Computed values

Y3PtAl3Si2 in P-62m by DFT (PBEsol) → bulk modulus 107 GPa
ZrTi₂SnS₈ in P2/m by rVV10 → bulk modulus 39 GPa
Sc₃Cu₂Al in P4/mmm by PET-OMat-S (machine-learned potential) → bulk modulus 83 GPa
Ni₂AuSn₂ in P3m1 by hybrid DFT (HSE06) → bulk modulus 132 GPa
LaNi4Ga in Cmmm by hybrid DFT (HSE06) → bulk modulus 133 GPa
magnesium boronitride (Mg₃BN₃) in P4/mmm, at 10 gigapascals by DFT (r2SCAN) → bulk modulus 165 GPa
ZrTa₃Si₃GeTe₄ in Cm by rVV10 → bulk modulus 54 GPa
CdHgZnS₃ in Imm2 by DFT (PBEsol) → bulk modulus 66 GPa
Mg₃HfZr₅ in Cm by DFT (r2SCAN) → bulk modulus 73 GPa
TaMoIr₂ in I-4m2 by DFT (PBEsol) → bulk modulus 314 GPa
Ta10PdPt in C2/m by DFT (PBEsol) → bulk modulus 220 GPa
ZrTaAg in P4/nmm by PET-OMAD-S (machine-learned potential) → bulk modulus 128 GPa